DFT results

Crystal; Symmetry; Method; Result
NH4RbBr2; I41/amd; r2SCAN; "quadrupole coupling size (N) 0.130 MHz; highest NQR line (N) 0.098 MHz; field gradient Vzz (H) 3.15 ×10²¹ V/m²; field gradient's asymmetry (H) 0.03; quadrupole coupling size (H) 0.217 MHz; highest NQR line (H) 0.165 MHz"
NH4CuPO4·H2O; Pmn21; r²SCAN+U+rVV10; "quadrupole coupling size (Cu) 147 MHz; highest NQR line (Cu) 73.5 MHz; field gradient Vzz (P) -0.68 ×10²¹ V/m²; field gradient's asymmetry (P) 0.01"
BiScS3; R3c; r2SCAN; "quadrupole coupling size (Sc) 1.77 MHz; highest NQR line (Sc) 0.380 MHz; field gradient Vzz (S) 6.17 ×10²¹ V/m²; field gradient's asymmetry (S) 0.31; quadrupole coupling size (S) 10.3 MHz; highest NQR line (S) 5.26 MHz"
LaRuIn4; Cmcm; r2SCAN; "quadrupole coupling size (Ru) 37.7 MHz; highest NQR line (Ru) 10.3 MHz"
Mg2Rh5GeSi2; P4/mbm; r2SCAN; "quadrupole coupling size (Ge) 14.3 MHz; highest NQR line (Ge) 2.39 MHz; field gradient Vzz (Si) -2.42 ×10²¹ V/m²; field gradient's asymmetry (Si) 0.29"
ScZr2NbZn8; R3m; r2SCAN; "quadrupole coupling size (Nb) 25.1 MHz; highest NQR line (Nb) 4.18 MHz"
HfNi9Zn2; P4/mmm; r2SCAN; "quadrupole coupling size (Zn) 0.530 MHz; highest NQR line (Zn) 0.159 MHz"
Ca2Pt3CuGe4; P-4m2; r2SCAN; "quadrupole coupling size (Cu) 6.99 MHz; highest NQR line (Cu) 3.50 MHz"
GdCo3B2; P6/mmm; r2SCAN; "quadrupole coupling size (Co) 36.2 MHz; highest NQR line (Co) 7.06 MHz; field gradient Vzz (B) -0.17 ×10²¹ V/m²; field gradient's asymmetry (B) 0.19; quadrupole coupling size (B) 0.168 MHz; highest NQR line (B) 0.084 MHz"
BaCu2S2; I41/amd; r2SCAN; "quadrupole coupling size (Cu) 55.7 MHz; highest NQR line (Cu) 28.0 MHz; field gradient Vzz (S) -4.12 ×10²¹ V/m²; field gradient's asymmetry (S) 0.44; quadrupole coupling size (S) 6.91 MHz; highest NQR line (S) 3.56 MHz"
ZnHfN2; I41/amd; r2SCAN; "quadrupole coupling size (Hf) 219 MHz; highest NQR line (Hf) 47.0 MHz; field gradient Vzz (N) 3.53 ×10²¹ V/m²; field gradient's asymmetry (N) 0.73; quadrupole coupling size (N) 1.74 MHz; highest NQR line (N) 1.62 MHz"
ScIrGe; Pnma; r2SCAN; "quadrupole coupling size (Ge) 29.7 MHz; highest NQR line (Ge) 4.93 MHz"
Ti2Pd2Au; Cmcm; r2SCAN; "quadrupole coupling size (Pd) 72.7 MHz; highest NQR line (Pd) 21.7 MHz"
In2MoTeO8; Cmmm; r2SCAN; "quadrupole coupling size (Mo) 2.95 MHz; highest NQR line (Mo) 0.883 MHz; field gradient Vzz (Te) 10.5 ×10²¹ V/m²; field gradient's asymmetry (Te) 0.04"
Sc3Zr3In; P63/m; r2SCAN; "quadrupole coupling size (Zr) 14.5 MHz; highest NQR line (Zr) 4.34 MHz; field gradient Vzz (In) 1.88 ×10²¹ V/m²; field gradient's asymmetry (In) 0.07; quadrupole coupling size (In) 35.1 MHz; highest NQR line (In) 5.85 MHz"
Cr2VMoO6; R3; r²SCAN+U; "quadrupole coupling size (Mo) 0.122 MHz; highest NQR line (Mo) 0.037 MHz"